r²SCAN predicts that AgGeSbO5 (C2/c) (at 300 K) has a median free path (heat carriers) of 8.1 nm, a median speed (heat carriers) of 2.2 km/s and a median lifetime (heat carriers) of 3.3 ps.

r²SCAN + SOC predicts that conduction electrons in monoclinic BaAuScSe3 (P21/m, no. 11) (remark: The undoped crystal's own electrons and holes change the coefficient by 10 μV/K or more up to 10¹⁹ per cm³ at 600 K and up to 10¹⁹ at 900 K, and the second set's often at heavier doping and lower temperature too. Those values hang on the gap, and on giving electrons and holes the same relaxation time. r2SCAN usually makes a gap too narrow. HSE06 gives these bands a gap of 0.87 eV) has a Seebeck coefficient at 300 K (doping 1e+18 per cm³) of -467 μV/K, a Seebeck coefficient at 300 K (doping 1e+19 per cm³) of -274 μV/K, a Seebeck coefficient at 300 K (doping 1e+20 per cm³) of -99 μV/K and a Seebeck coefficient at 300 K (doping 1e+21 per cm³) of -20 μV/K.

r²SCAN predicts that pyrochlore erbium ruthenate (at a temperature of 600 K) has a frequency below which heat is carried (50%) of 50 cm-1 and a frequency below which heat is carried (90%) of 256 cm-1.

r²SCAN+rVV10 gives trigonal GeSb4Se7 (P-3m1, no. 164) a volume of 26 Å³/atom.

HSE predicts that the O 1s core level of LiNbO3-type ZnSnO3 (R3c) has a binding energy from the valence band top of 526.72 eV.

r²SCAN + SOC predicts that Ag4(SO4)Te (P213) (remark: The undoped crystal's own electrons and holes change the coefficient by 10 μV/K or more up to 10¹⁸ per cm³ at 900 K, and the second set's often at heavier doping and lower temperature too. Those values hang on the gap, and on giving electrons and holes the same relaxation time. r2SCAN usually makes a gap too narrow. HSE06 gives these bands a gap of 1.73 eV; The holes are so heavy that they may hop rather than move in bands, which the calculation assumes) has a undoped carriers of each sign (900 K) of 1.1e+17 per cm³.

r²SCAN gives tetragonal CuCrTeO6 (P42nm, no. 102) (remark: In frozen waves, with the same functional and other k-points, the mode nearest to the one at 33 cm⁻¹ lies at 56, so that frequency is doubtful) a highest mode slope of 6.1 cm-1/GPa, a highest mode Gruneisen parameter of 1.67, a least Gruneisen parameter of modes from 50 cm-1 of -0.5 and a bulk modulus of 202 GPa.

r²SCAN+rVV10 and r²SCAN predicts that orthorhombic K2AgVSe4 (Fddd, no. 70) has a strongest infrared line of 358 cm-1, a strongest infrared line's intensity of 316 km/mol, a total infrared intensity of 904 km/mol and a highest polar longitudinal frequency of 374 cm-1.

r²SCAN+U predicts that rhombohedral CaNiF6 (R-3, no. 148) (at a temperature of 300 K) has a lattice thermal conductivity of 1.4 W/(m K), an isotopically pure lattice thermal conductivity of 1.4 W/(m K), a lattice thermal conductivity in 100 nm grains of 1.3 W/(m K), a lattice thermal diffusivity of 0.53 mm²/s, an isochoric heat capacity of 2.59 MJ/(m³ K) and a heat capacity weighted anharmonic linewidth percent of frequency of 7.8.

r²SCAN+rVV10 gives rhombohedral InSbTe2 (R3m, no. 160) a volume of 33 Å³/atom.

r²SCAN + SOC gives positive charge carriers (holes) in monoclinic Sb2AsSe2 (C2/m, no. 12) (remark: The undoped crystal's own electrons and holes change the coefficient by 10 μV/K or more up to 10¹⁹ per cm³ at 300 K, up to 10¹⁹ at 600 K and up to 10²⁰ at 900 K, and the second set's often at heavier doping and lower temperature too. Those values, of which some even have their sign reversed, hang on the gap, and on giving electrons and holes the same relaxation time. r2SCAN usually makes a gap too narrow. HSE06 gives these bands a gap of 0.29 eV) a Seebeck coefficient at 600 K (doping 1e+18 per cm³) of -79 μV/K, a Seebeck coefficient at 600 K (doping 1e+19 per cm³) of 54 μV/K, a Seebeck coefficient at 600 K (doping 1e+20 per cm³) of 145 μV/K and a Seebeck coefficient at 600 K (doping 1e+21 per cm³) of 55 μV/K.

r²SCAN+U predicts that CuCo3(PO4)4 (Pm) (at 600 K) has a cubic forces at classical thermal displacements percent of harmonic of 20, a four phonon percent of heat carrying phonons scattering of 25 and a tunnelling percent of conductivity of 32.

r²SCAN gives BiRuO4 (Cmcm) a calculated band gap of 0.8 eV.

HSE06 + SOC predicts that electrons in AlPS4 (P-42c) has a Seebeck coefficient at 600 K (doping 1e+18 per cm³) of -623 μV/K, a Seebeck coefficient at 600 K (doping 1e+19 per cm³) of -425 μV/K, a Seebeck coefficient at 600 K (doping 1e+20 per cm³) of -233 μV/K and a Seebeck coefficient at 600 K (doping 1e+21 per cm³) of -84 μV/K.

r²SCAN predicts that CsNbO3 (P21/c) (at 300 K) has a median free path (heat carriers) of 3.1 nm, a median speed (heat carriers) of 1.3 km/s and a median lifetime (heat carriers) of 4.3 ps.

HSE06 + SOC predicts that tetragonal Ca2MgBiN (P4/mmm, no. 123) has a undoped conductivity over relaxation time (a, 300 K) of 5.7 ×10¹⁸ per Ω m s, a undoped conductivity over relaxation time (a, 600 K) of 6.9 ×10¹⁸ per Ω m s, a undoped conductivity over relaxation time (a, 900 K) of 8.5 ×10¹⁸ per Ω m s, a undoped conductivity over relaxation time (c, 300 K) of 7.8 ×10¹⁸ per Ω m s, a undoped conductivity over relaxation time (c, 600 K) of 10 ×10¹⁸ per Ω m s and a undoped conductivity over relaxation time (c, 900 K) of 13 ×10¹⁸ per Ω m s.